Calculated properties

| Crystal | Symmetry | Method | Result |
|---|---|---|---|
| Hf1 Ru1 Zr1 | I4mm | r2SCAN meta-GGA | V$_{zz}$(Hf) 9.63 ×10²¹ V/m²; asymmetry parameter η of the Hf EFG tensor 0.00; modulus of the hafnium nuclear quadrupole coupling e²Qq/h 784 MHz; highest Hf NQR frequency 168 MHz; V$_{zz}$(Zr) 2.58 ×10²¹ V/m²; asymmetry parameter η of the Zr EFG tensor 0.00 |
| calcium orthovanadate | C2/m | r2SCAN meta-GGA | V$_{zz}$(V) 1.49 ×10²¹ V/m²; asymmetry parameter η of the V EFG tensor 0.29; modulus of the vanadium nuclear quadrupole coupling e²Qq/h 1.88 MHz; highest V NQR frequency 0.399 MHz |
| Mn2 N1 P2 Sr2 | C2/m | r2SCAN meta-GGA | V$_{zz}$(Sr) 1.96 ×10²¹ V/m²; asymmetry parameter η of the Sr EFG tensor 0.76; modulus of the strontium nuclear quadrupole coupling e²Qq/h 14.5 MHz; highest Sr NQR frequency 2.30 MHz; V$_{zz}$(Mn) -5.32 ×10²¹ V/m²; asymmetry parameter η of the Mn EFG tensor 0.57 |
| Ag1 Sr3 | P4/mmm | r2SCAN meta-GGA | V$_{zz}$(Ag) -0.13 ×10²¹ V/m²; asymmetry parameter η of the Ag EFG tensor 0.00 |
| C$_{2}$H$_{2}$ClN$_{3}$ | Pca2$_{1}$ | r2SCAN+rVV10 | V$_{zz}$(Cl) 37.0 ×10²¹ V/m²; asymmetry parameter η of the Cl EFG tensor 0.08; modulus of the chlorine nuclear quadrupole coupling e²Qq/h 73.0 MHz; highest Cl NQR frequency 36.6 MHz |
| MgNi4Si2 | I4/mcm | r2SCAN meta-GGA | V$_{zz}$(Mg) 2.87 ×10²¹ V/m²; asymmetry parameter η of the Mg EFG tensor 0.00; modulus of the magnesium nuclear quadrupole coupling e²Qq/h 13.8 MHz; highest Mg NQR frequency 4.15 MHz; V$_{zz}$(Ni) -4.28 ×10²¹ V/m²; asymmetry parameter η of the Ni EFG tensor 0.44 |
| Ag1 Cs1 Te2 Tl2 | Pmc2$_{1}$ | r2SCAN+rVV10 | V$_{zz}$(Cs) -8.39 ×10²¹ V/m²; asymmetry parameter η of the Cs EFG tensor 0.59; modulus of the cesium nuclear quadrupole coupling e²Qq/h 0.696 MHz; highest Cs NQR frequency 0.144 MHz; V$_{zz}$(Ag) 13.6 ×10²¹ V/m²; asymmetry parameter η of the Ag EFG tensor 0.03 |
| ScPtSi3 | P2/m | r2SCAN meta-GGA | V$_{zz}$(Sc) 0.84 ×10²¹ V/m²; asymmetry parameter η of the Sc EFG tensor 0.31; modulus of the scandium nuclear quadrupole coupling e²Qq/h 4.44 MHz; highest Sc NQR frequency 0.943 MHz |